Within r²SCAN, a (110)-oriented MoSc₂O₆ surface (No. 136) (outermost layer O, subsurface 2 O) is found to have a surface energy of 0.89 J/m².